Calculated properties

MVS gives the (110) surface of FeN4 (P-1) (3.6 Å film) an electron work function of 4.85 eV.